At the r2SCAN+rVV10 level, a-SrO-ZrO2 (50 mol% ZrO2, balance SrO) (remark: a learned potential made the glass) shows a Cahill–Pohl κ_min at 300 K of 0.82 W m-1 K-1, a high-temperature minimum thermal conductivity (Cahill model) of 0.90 W m-1 K-1, a longitudinal sound velocity vl of 4.94 km s⁻¹ and a transverse acoustic velocity of 2.55 km s⁻¹.

At the r2SCAN+rVV10 level, a-Al2O3-Na2O-P2O5-SiO2 (22.7 mol% Na2O, 18.2 mol% SiO2 and 10 mol% P2O5, balance Al2O3) (remark: a learned potential made the glass) shows a Cahill–Pohl κ_min at 300 K of 1.1 W m-1 K-1, a high-temperature minimum thermal conductivity (Cahill model) of 1.3 W m-1 K-1, a longitudinal sound velocity vl of 6.02 km s⁻¹ and a transverse acoustic velocity of 3.44 km s⁻¹.

According to r2SCAN+rVV10, amorphous Si64Ba36 oxide (remark: a learned potential made the glass) has a Cahill–Pohl κ_min at 300 K of 0.77 W m-1 K-1, a high-temperature minimum thermal conductivity (Cahill model) of 0.83 W m-1 K-1, a longitudinal sound velocity vl of 4.47 km s⁻¹ and a transverse acoustic velocity of 2.42 km s⁻¹.

According to r2SCAN+rVV10, amorphous As7S73Te20 (remark: a learned potential made the glass; its conductivities tend to be high) has a Cahill–Pohl κ_min at 300 K of 0.29 W m-1 K-1, a high-temperature minimum thermal conductivity (Cahill model) of 0.30 W m-1 K-1, a longitudinal sound velocity vl of 2.38 km s⁻¹ and a transverse acoustic velocity of 1.27 km s⁻¹.

According to r2SCAN+rVV10, a-ZrO2-HfO2-La2O3 (28.2 mol% HfO2 and 13 mol% La2O3, balance ZrO2) (remark: a learned potential made the glass) has a Cahill–Pohl κ_min at 300 K of 0.93 W m-1 K-1, a high-temperature minimum thermal conductivity (Cahill model) of 1.0 W m-1 K-1, a longitudinal sound velocity vl of 5.19 km s⁻¹ and a transverse acoustic velocity of 2.71 km s⁻¹.

At the r2SCAN+rVV10 level, a-In2O3-MgO-ZnO-Ga2O3 (32.3 mol% ZnO, 21.9 mol% In2O3 and 7.1 mol% Ga2O3, balance MgO) (remark: a learned potential made the glass) shows a Cahill–Pohl κ_min at 300 K of 0.99 W m-1 K-1, a high-temperature minimum thermal conductivity (Cahill model) of 1.1 W m-1 K-1, a longitudinal sound velocity vl of 5.42 km s⁻¹ and a transverse acoustic velocity of 2.71 km s⁻¹.

At the r2SCAN+rVV10 level, a-Al0.72La0.28O1.5 (remark: a learned potential made the glass) shows a Cahill–Pohl κ_min at 300 K of 1.1 W m-1 K-1, a high-temperature minimum thermal conductivity (Cahill model) of 1.3 W m-1 K-1, a longitudinal sound velocity vl of 6.00 km s⁻¹ and a transverse acoustic velocity of 3.30 km s⁻¹.

According to r2SCAN+rVV10, amorphous Zn58Si30W12 oxide (remark: a learned potential made the glass) has a Cahill–Pohl κ_min at 300 K of 0.87 W m-1 K-1, a high-temperature minimum thermal conductivity (Cahill model) of 0.96 W m-1 K-1, a longitudinal sound velocity vl of 4.67 km s⁻¹ and a transverse acoustic velocity of 2.46 km s⁻¹.